## perovskite strontium ferrate(IV), Cu substitutional on Fe, 1 of 8 replaced
r²SCAN+rVV10 results
remark: doubtful
substitution energy: 3.2 eV

## SrZn2 (P63/mmc, #194), Cd substitutional on Zn (6-fold site), 1 of 24 replaced
MACE-MPA-0 (machine-learned potential) results
substitution energy: 0.0 eV

## MnHfAs2 (P-3m1, #164), Si substitutional on As (next to 3 Hf and 3 Mn), 1 of 16 replaced
PET-OMat-S (machine-learned potential) results
substitution energy: 0.7 eV

## AgAlO2 (P63/mmc), Au substituting for Al, 1 in 8
HSE06 results
substitution energy: 11.0 eV